Q: What does optB88-vdW//rev-vdW-DF2 give for scission of surface-bound Zn(C₂H₅)F into surface-bound ZnF and C₂H₅ on Ir(111) (remark: the same calculation in rev-vdW-DF2 missed its lab check)?
A: The E_a from the adsorbed reactant is 0.35 eV and the transition-state energy referenced to the vapor-phase reactant is -1.04 eV.

Q: What does r2SCAN+rVV10//rev-vdW-DF2 give for splitting of chemisorbed CH₃NH₂ into adsorbed CH₃NH and a hydrogen adatom on Si-terminated C54-type TiSi₂(111) (remark: not checked against measurements)?
A: The reaction energy relative to isolated adsorbed species, without coadsorbate interactions is -0.39 eV.

Q: What does hybrid DFT (HSE06) give for a dangling bond on an Al atom bonded to three N, near Si₃N₄/polar-Al₀.₂₅Ga₀.₇₅N interfaces (0.7 Å into Al₀.₂₅Ga₀.₇₅N from its metal-face (0001) plane, which forms interface 1 with Si₃N₄) (remark: one site in one model; one charge is only metastable; this method failed its lab check on Si and SiC)?
A: The E_T,vert(-1→0) − E_V(Al₀.₂₅Ga₀.₇₅N) is 3.36 eV, the reorganisation energy released in charge state 0 after vertical charge transition from -1 is 0.65 eV and the configuration-coordinate difference ΔQ between the 0 and -1 charge states is 1.6 amu^½ Å.

Q: What does DD-PBE0 on HSE06 geometries give for Mn_Si in beta-Si₃N₄ (space group P6₃/m) (charge +1, spin 1, about Cs symmetry, nucleus: Mn with 4 N at 1.74 to 1.78 Å, part of the defect and with the most spin) (remark: transition-metal guests' couplings missed their lab check; the orbital term is left out, and may be large)?
A: The ⁵⁵Mn Fermi contact parameter is -85.7 MHz and the ⁵⁵Mn anisotropic hyperfine coupling b (A∥ = a + 2b) is -31.5 MHz.

Q: What does r2SCAN-D4//ωB97X-D3(BJ) give for the gas-phase dissociative ionization e⁻ + TeH(SMe) → Te(SMe)⁺ + H + 2 e⁻ (remark: not checked against measurements; a ground state's spin is unsure)?
A: The E_th (thermochemical, 0 K) is 10.55 eV.

Q: What does transition-state theory on ωB97M(2)//PBE0-D3(BJ) give for the gas-phase reaction Ti(NMe2)3(OEt) → Ti(NMe2)3(OH) + C2H4 (remark: not checked against measurements)?
A: The log10[k∞(200 °C)/s⁻¹] is -17.0, the log10[k∞(300 °C)/s⁻¹] is -11.6 and the log10[k∞(400 °C)/s⁻¹] is -7.9.

Q: What does r2SCAN + spin-orbit coupling + Boltzmann transport with a constant mean free path give for C14 YOs₂ (r2SCAN-relaxed structure) (remark: not checked against measurements)?
A: The relative resistivity change in a transverse magnetic field (orbital effect, averaged over three axes, B times mean free path of 100 T nm) is 1.2 %, the relative resistivity change in a transverse magnetic field (orbital effect, averaged over three axes, B times mean free path of 1000 T nm) is 45 %, the orbital LMR at B × MFP = 100 T nm (mean of three axes) is 0.44 % and the orbital LMR at B × MFP = 1000 T nm (mean of three axes) is 13 %.

Task: estimate the ωB97M(2)//PBE0-D3(BJ) result for the gas-phase reaction V(NEtMe)4 → V(NHMe)(NEtMe)3 + C2H4 (remark: not checked against measurements).
Answer: enthalpy change of the reaction at 298 K 89.9 kJ mol⁻¹

Task: estimate the DFT (r2SCAN) result for glide by [100] on the (001) slip plane of RhSi (space group P2₁3) (interplanar spacing 1.43 Å at the slip plane) (remark: not checked against measurements).
Answer: γ_usf, relaxed parallel as well as perpendicular to the slip plane 1474 mJ/m² and normalised shear displacement at the peak of the γ-line, relaxed laterally and along the normal 0.25

Task: estimate the RPBE result for SiC (space group P6₃mc) (4H polytype, uniaxial strain perpendicular to (101̄0), fixed lateral lattice parameters) (remark: not checked against measurements).
Answer: uniaxial-strain ideal strength σ_ideal at the first Cauchy stress maximum 46.5 GPa and ε_eng at peak tensile stress 16.7 %

Task: estimate the B2GP-PLYP-D3(BJ)//ωB97X-D3(BJ) result for the gas-phase reaction e + CuCl → Cu⁺ + Cl + 2e (remark: not checked against measurements).
Answer: E_th (thermochemical, 0 K) 11.47 eV

Task: estimate the ωB97M-V//ωB97X-D3(BJ) result for the gas-phase dissociation GaMe(O2CH) → GaMe + O2CH (remark: not checked against measurements).
Answer: BDE(0 K) 3.14 eV

Q: What does DFT (PBEsol) give for V₃B₄ (space group Immm) (remark: not checked against measurements)?
A: The specific Sharvin conductance, (001) plane is 0.756 ×10¹⁵ S/m², the specific Sharvin conductance, (100) plane is 0.925 ×10¹⁵ S/m², the specific Sharvin conductance, (010) plane is 0.816 ×10¹⁵ S/m², the specific Sharvin conductance, (110) plane is 0.830 ×10¹⁵ S/m², the specific Sharvin conductance, (101) plane is 0.918 ×10¹⁵ S/m² and the specific Sharvin conductance, (011) plane is 0.814 ×10¹⁵ S/m².

Task: estimate the PBEsol ΔSCF on r2SCAN geometries result for Al_Ga-Oᵢ in InGaZnO₄ (space group P2/m) (Ga and Zn ordered in rows, charge +2, atom: Zn with 5 O at 1.94 to 2.29 Å, 2.8 Å from the defect) (remark: such values missed their lab check, which had only other elements).
Answer: Zn 2p core-level shift relative to the perfect crystal 0.98 eV

Q: What does r2SCAN+rVV10 give for the etch step (*O)3SiF + H2(g) → (*O)2SiHF + *OH (H2 breaking the Si-O back bond) on single-silanol-terminated (101) surface of α-cristobalite SiO₂ with a hydroxyl density of 4.9 nm⁻² (simulation cell of 1.63 nm²)?
A: The change in outward dipole moment per cell from the initial surface to the adsorbed products is 0.12 e Å.

Task: estimate the hybrid DFT (HSE06) result for interstitial O near the interface of amorphous Al2O3 on amorphous InGaZnO4 (5.3 Å into the amorphous InGaZnO4 from interface 2, bonded to 1 Ga + 1 O + 1 Zn at charge +2, bonded to 1 Ga + 2 In at charge -2) (remark: one site in one model; its depth differs with its charge).
Answer: total spin magnetization in charge state -2 0.00 Bohr magnetons, nearest-neighbor distance of the O atom, to Ga, charge state -2 1.875 Å and partial charge of the oxygen atom from intrinsic atomic orbitals, charge state -2 -0.83 e